## V_O–F complex near the a-Hf0.5Zr0.5O2/a-SiO2 interface, 0.3 Å into the amorphous Hf0.5Zr0.5O2 from interface 1
HSE06 results
remark: one site in one model; includes a wider rearrangement of the stack; its depth differs with its charge; this method missed its lab check
(+1/-1) charge transition level above the a-Hf0.5Zr0.5O2 VBM: 3.99 eV